Ge₁₅Si [Pm], at p = 3 GPa by GFN1-xTB (tight binding) => volume per atom 23 Å3/atom
PdSiW [Pnma], (001) biaxial strain, ε = +2% by DFT (PBE) => volume per atom 15 Å3/atom